PBE run on Hf3VCN3 [I4mm], -0.5% biaxial strain in the (001) plane (remark: doubtful) finished: atomic volume = 11.2 Å³ per atom
PET-OMat-S (machine-learned potential) run on V3Co2NiSi3 [P3m1] finished: ΔH_f = -0.29 eV atom⁻¹
PBEsol run on ZnGaAlSe4 [I-4] (remark: without LO-TO splitting) finished: highest phonon wavenumber at q = 0 (without LO–TO splitting) = 365 cm⁻¹
PBE run on GeInSbTe4, sheet (remark: doubtful) finished: electron affinity = 4.76 eV
PBEsol run on Mg3Ti2O7 [Cmc2_1], +2.4% biaxial strain in the (001) plane, other dimensions held finished: m_h* (harmonic average over directions) = 1.128 m₀, energy relative to the unstrained structure = 12.19 meV atom⁻¹, average in-plane stress (tensile positive) = 8.120 GPa
HSE06 run on Sn2Ge5Si5 [P3m1] finished: calculated minimum direct energy gap = 0.469 eV
PBEsol run on IrAgCuAl9 [P4mm], +0.75% biaxial strain in the (001) plane finished: density of states N(E) averaged over approximately E_F ± 0.4 eV = 0.346 states/eV per atom, average in-plane stress (tensile positive) = 1.291 GPa
PBEsol run on HfTiO4 [P-4m2], at 9 GPa finished: atomic volume = 9.9 Å³ per atom
LDA run on GaAl3B2N6 [P3m1], at 8 GPa finished: atomic volume = 8.7 Å³ per atom
r2SCAN run on magnesium titanate (MgTiO3) [C2/m] finished: d_min(Ti–any atom) = 1.762 angstrom
r2SCAN run on PbTi2GeO6 [P4mm] finished: ΔH_f = -2.49 eV atom⁻¹
r2SCAN run on PbGeSiO6 [P2] finished: m_h* (harmonic average over directions) = 3.008 m₀
LDA run on Sc7InN8 [P2/m], -3.6% uniaxial strain along [001] (remark: doubtful: the gap is so narrow that the bands may be crossed or inverted) finished: calculated bandgap energy = 0.14 eV
PBE run on Al2YN3 [Immm] finished: theoretical density = 4.735 g/cm^3, average nearest-neighbor distance ⟨d_NN⟩ = 2.080 angstrom, lattice parameter a = 3.045 angstrom, unit-cell edge length b = 4.621 angstrom, lattice constant c = 9.215 angstrom, mean distance between the aluminum site and the 6 closest atoms = 2.166 angstrom
PBE run on TaSiC2 [P3m1], +0.5% biaxial strain in the (10-10) plane finished: density of states N(E) averaged over approximately E_F ± 0.4 eV = 0.326 states/eV per atom, energy relative to the unstrained structure = 0.661 meV atom⁻¹, average in-plane stress (tensile positive) = 2.106 GPa
MACE-MPA-0 (machine-learned potential) run on Fe5Co4Ni [P4/mmm] (remark: without LO-TO splitting) finished: highest phonon wavenumber at q = 0 (without LO–TO splitting) = 259 cm⁻¹
r²SCAN0 run on zinc-blende ZnS [F-43m] finished: calculated minimum direct energy gap = 4.457 eV; vs measured: band gap 3.6 eV (sphalerite, at Γ)
MACE-MPA-0+D3(BJ) (machine-learned potential) run on Al4Sb3As [P-43m] finished: bulk elastic modulus = 64 GPa
PBE run on In3GaP2As2 [Cm] finished: d_min(Ga–first shell) = 2.440 angstrom, maximum distance from Ga to its first-shell neighbors = 2.494 angstrom
HSEsol run on Na4Mn4PAs3 [Pmm2], spins ferromagnetic finished: calculated bandgap energy = 0.00 eV
PBE run on chalcopyrite lithium thioindate [I-42d] finished: bulk elastic modulus = 37 GPa
LDA run on Sc3In2AlN6 [C2/m], +3% biaxial strain in the (001) plane (remark: doubtful) finished: effective mass of electrons = 0.63 m₀
r2SCAN run on Sr2TiFeO6 [Fm-3m], +3% uniaxial strain along [110], other dimensions held (remark: doubtful) finished: density of states N(E) averaged over approximately E_F ± 0.2 eV = 0.143 states/eV per atom, near-E_F spin polarization = 99.95 %, largest atomic spin magnetic moment = 3.433 μ_B, energy relative to the unstrained structure = -21.65 meV atom⁻¹
MACE-MPA-0 (machine-learned potential) run on Cs2Na2Sb2O5 [Cm], -1% biaxial strain in the (010) plane finished: atomic volume = 25.3 Å³ per atom